baddeleyite (ZrO₂), nearest-neighbor N_O–Mg_Zr pair, charge +2, spin 1/2, on the O site with 3 Zr at a mean 2.09 Å, about C1 symmetry, nucleus: O with 1 N at 1.31 Å and 2 Zr at 2.17 to 2.47 Å, 1.31 Å from the atom with the most spin / r2SCAN on HSE06 geometries / ¹⁷O NQCC -11.3 MHz / net spin within the atom's Voronoi cell 0.211 electrons
monoclinic HfO₂, nearest-neighbor Zr_Hf–N_O pair, charge 0, spin 1/2, on the O site with 3 Hf at a mean 2.08 Å, about C1 symmetry, nucleus: O with 3 Hf at 2.05 to 2.13 Å, 2.79 Å from the atom with the most spin / DFT-HSE06 (remark: this charge is never the stable one; the sign means little, as η is near 1) / ¹⁷O NQCC -0.60 MHz / EFG asymmetry (Vxx − Vyy)/Vzz 0.90
monoclinic Ga₂O₃, nearest-neighbor N_O–Ca_Ga pair, charge +3, spin 1/2, on the O site with 3 Ga at a mean 1.91 Å and the Ga site with 6 O at a mean 2.00 Å, about C1 symmetry, nucleus: O with 1 N at 1.36 Å and 2 Ga at 2.02 to 2.15 Å, 1.36 Å from the atom with the most spin / PBEsol on HSE06 geometries (remark: the sign means little, as η is near 1) / ¹⁷O NQCC -11.1 MHz
cubic Y₂O₃, Bi_Y defect, charge +1, spin 1/2, on the Y site with 6 O at a mean 2.28 Å, about S6 symmetry, nucleus: O with 1 Bi at 2.26 Å and 3 Y at 2.29 to 2.37 Å, 2.26 Å from the atom with the most spin, mean of 6 alike / r2SCAN on HSE06 geometries (remark: this charge is never the stable one) / ¹⁷O NQCC -4.17 MHz / net spin within the atom's Voronoi cell 0.121 electrons
α-Al₂O₃ [R3̄c, No. 167], nearest-neighbor Y_Al–Si_Al pair, charge 0, spin 1/2, about C3 symmetry, nucleus: O with 1 Si at 1.71 Å and 3 Al at 1.90 to 2.11 Å, 1.71 Å from the atom with the most spin, mean of 3 alike / DFT-HSE06 (remark: this charge is never the stable one; the sign means little, as η is near 1) / ¹⁷O NQCC -3.32 MHz / EFG asymmetry (Vxx − Vyy)/Vzz 0.91
HfZrO4 [Pc], Ga on Hf's site next to W on Hf's site, polar orthorhombic phase, Hf and Zr in alternate (001) planes, charge -2, spin 3/2, about C1 symmetry, nucleus: O with 1 Zr at 2.11 Å, 1 Hf at 2.12 Å and 1 W at 2.12 Å, 2.12 Å from the atom with the most spin / PBEsol on HSE06 geometries (remark: the sign means little, as η is near 1) / ¹⁷O NQCC 1.90 MHz
rocksalt MgO, nearest-neighbor Ti_Mg–Sc_Mg pair, charge +1, spin 1, about C2v symmetry, nucleus: O with 1 Sc at 2.10 Å and 5 Mg at 2.13 to 2.14 Å, 3.6 Å from the atom with the most spin, mean of 2 alike / r2SCAN on HSE06 geometries / ¹⁷O NQCC 0.49 MHz / net spin within the atom's Voronoi cell 0.004 electrons
rutile TiO2 [P42/mnm], F on O's site next to F on O's site, charge +1, spin 1/2, about C1 symmetry, nucleus: O with 3 Ti at 1.88 to 2.03 Å, 2.03 Å from the atom with the most spin / DFT-HSE06 (remark: this charge is never the stable one; the sign means little, as η is near 1) / ¹⁷O NQCC 1.27 MHz / EFG asymmetry (Vxx − Vyy)/Vzz 0.93
argutite (GeO₂), Tc_Ge defect, charge 0, spin 3/2, about D2h symmetry, nucleus: O with 3 Ge at 1.87 to 1.92 Å, 3.46 Å from the atom with the most spin, mean of 4 alike / r2SCAN on HSE06 geometries / ¹⁷O NQCC 7.89 MHz / net spin within the atom's Voronoi cell 0.005 electrons
zircon-type HfSiO₄, Sb_Hf defect, charge -2, spin 1/2, about D2d symmetry, nucleus: O with 1 Si at 1.65 Å and 2 Hf at 2.08 to 2.21 Å, 4.31 Å from the atom with the most spin, mean of 4 alike / r2SCAN on HSE06 geometries (remark: this charge is never the stable one) / ¹⁷O NQCC 2.79 MHz / net spin within the atom's Voronoi cell 0.002 electrons
zincite (ZnO), nearest-neighbor Li_Zn–Ag_Zn pair, charge 0, spin 1, about Cs symmetry, nucleus: O with 3 Zn at 2.01 to 2.02 Å and 1 Ag at 2.10 Å, 2.1 Å from the atom with the most spin / r2SCAN on HSE06 geometries / ¹⁷O NQCC -4.25 MHz / net spin within the atom's Voronoi cell 0.286 electrons